Calculated properties

Compound  Space group  Functional  Convex hull distance ΔE_hull [meV atom⁻¹]  Cohesive energy Ec [eV atom⁻¹]  D_calc [g/cm^3]  DFT+SOC formation energy [eV atom⁻¹]
NbS₂I₂  C2/m  r2SCAN+rVV10  0.0  3.94  4.71  -0.769